Computed values

With r2SCAN meta-GGA, we obtain for a (011) slab of Ba3Sr6Mg6Cu6As4P8 in C2/m a surface energy σ of 0.78 J/m2. Calculations on the (20-21) surface of AgCu3O4 in P-6m2 with r2SCAN meta-GGA (remark: may be polar) yield a surface energy σ of 0.95 J/m2. Calculations on the (10-11) surface of Hg7Zn8MnSe8S8 in R3m with r²SCAN+rVV10 (remark: may be polar) yield a surface energy σ of 0.71 J/m2. With r²SCAN+rVV10, we obtain for a (211) slab of K3BiS3 in P213 a surface energy σ of 0.45 J/m2. With r2SCAN meta-GGA, we obtain for the (01-11) surface of HfTa2C2 in P-3m1 a surface energy σ of 2.08 J/m2. Calculations on the (001) surface of K2WO4 in C2/m with r2SCAN meta-GGA yield a surface energy σ of 0.26 J/m2. With r2SCAN meta-GGA, we obtain for a (01-12) slab of NaAgF2 in R-3m a surface energy σ of 0.55 J/m2. Calculations on the (100) surface of RuOsP in Pnma with r2SCAN meta-GGA yield a surface energy σ of 1.49 J/m2. With r2SCAN meta-GGA, we obtain for a (051) slab of Nb3Co3CuInSn2 in Imm2 (spin-restricted) (remark: may be polar) a surface energy σ of 2.11 J/m2. Calculations on the (301) surface of CsRh3O6 in C2/m with r2SCAN meta-GGA yield a surface energy σ of 0.87 J/m2. Calculations on a (010) slab of Ni6TiO8 in Cmcm with r2SCAN meta-GGA yield a surface energy σ of 1.58 J/m2. With r²SCAN+rVV10, we obtain for a (02-21) slab of NiSnP2S6 in R3 a surface energy σ of 0.25 J/m2. Calculations on the (021) surface of Mg2SnSeI4 in Cmcm with r2SCAN meta-GGA yield a surface energy σ of 0.04 J/m2. Calculations on a (100) slab of Rh5Si4 in P21/m with r2SCAN meta-GGA yield a surface energy σ of 1.77 J/m2. With r²SCAN+rVV10, we obtain for a (01-12) slab of Cs4AsO3 in R-3m a surface energy σ of 0.21 J/m2. With r2SCAN meta-GGA, we obtain for the (20-1) surface of ZrAsP in C2/m a surface energy σ of 0.84 J/m2. With r2SCAN meta-GGA, we obtain for a (411) slab of Ti4As3 in I-43d a surface energy σ of 1.40 J/m2. With r²SCAN+U+rVV10, we obtain for a (0001) slab of TlNi2GeO3(AsO4) in P31c a surface energy σ of 0.78 J/m2. Calculations on the (111) surface of Sr4Nb5O15 in C2/m with r2SCAN meta-GGA yield a surface energy σ of 1.16 J/m2. Calculations on the (211) surface of Y4Hf5N10 in P2/m with r2SCAN meta-GGA yield a surface energy σ of 1.28 J/m2. With r2SCAN meta-GGA, we obtain for a (-111) slab of Li18Cd11In2Sn9S39 in P1 a surface energy σ of 0.26 J/m2. Calculations on the (001) surface of Cs2Zn3Se4 in Ibam with r²SCAN+rVV10 yield a surface energy σ of 0.38 J/m2. Calculations on a (100) slab of LiGdHg16Be2Se20 in P-4 with r²SCAN+rVV10 yield a surface energy σ of 0.40 J/m2. Calculations on a (001) slab of MgSnO2(OH)2 in Pm with r²SCAN+rVV10 yield a surface energy σ of 0.77 J/m2. Calculations on a (100) slab of ordered K0.5Na0.5BTeO5 in C2 with r2SCAN meta-GGA (remark: may be polar) yield a surface energy σ of 0.64 J/m2. Calculations on a (100) slab of Ag3As2O7 in C2/c with r2SCAN meta-GGA yield a surface energy σ of 0.45 J/m2. Calculations on a (10-10) slab of ditantalum carbide (Ta2C) in P63mc with r2SCAN meta-GGA yield a surface energy σ of 2.89 J/m2. Calculations on a (110) slab of Sr3PtBO2N in P4/nmm with r²SCAN+rVV10 yield a surface energy σ of 0.91 J/m2. With r2SCAN meta-GGA, we obtain for a (001) slab of NaScHfSe4 in P21/m (remark: may be polar) a surface energy σ of 0.56 J/m2. With r²SCAN+rVV10, we obtain for a (100) slab of Lu2CdSe4 in Pnma a surface energy σ of 0.73 J/m2. Calculations on a (105) slab of Ta4WGeB2 in I4/mcm with r2SCAN meta-GGA yield a surface energy σ of 3.15 J/m2. With r2SCAN meta-GGA, we obtain for a (100) slab of Rb3NbO4 in P213 (remark: perhaps lowered by a distortion) a surface energy σ of 0.35 J/m2.